{"compound": "CoNiBr4", "system": "sheet, +2.25% biaxial strain in its plane", "method": "LDA+U", "largest spin moment on one atom [μB]": 2.653}
{"compound": "TaNb2VO10", "space_group": "Pm", "system": "at 3 GPa", "method": "DFT (r2SCAN)", "longest distance from Ta to its first shell of neighbours [Å]": 2.152, "change in volume [%]": -5.080}
{"compound": "quartz (silica)", "space_group": "P3121, #152", "system": "under biaxial strain of +2.25% in the (0001) plane", "method": "DFT-PBEsol", "lattice constant a [Å]": 5.070, "lattice constant c [Å]": 5.436, "density [g/cm³]": 2.473, "mean distance to the nearest neighbour [Å]": 1.622, "shortest distance from Si to its first shell of neighbours [Å]": 1.622, "longest distance from Si to its first shell of neighbours [Å]": 1.624, "experimental value": "unstrained SiO2 (quartz, P3121): a = 4.903, c = 5.393 Å, density 2.649 g/cm³ (298 K)"}
{"compound": "YLuO3", "space_group": "P3m1, #156", "system": "-3% (0001) biaxial strain, out-of-plane dimension fixed", "method": "SCAN", "hole mass (harmonic mean over directions) [m_e]": 0.950}
{"compound": "wurtzite GaN", "space_group": "P63mc", "system": "+2% biaxial strain in the (0001) plane", "method": "DFT-PBE", "static permittivity": 11.5, "experimental value": "unstrained GaN (hexagonal, P63mc): static permittivity 9 (298 K)"}
{"compound": "In2GaP3", "space_group": "P3m1, #156", "method": "DFT-PBEsol", "calculated smallest direct gap [eV]": 0.534}
{"compound": "LaLuFe2O6", "space_group": "R32", "method": "DFT-PBEsol", "calculated band gap [eV]": 0.00}
{"compound": "RbAlO2", "space_group": "Fd-3m", "system": "on the lattice of CsAlO2", "method": "DFT-PBEsol", "calculated band gap [eV]": 3.22}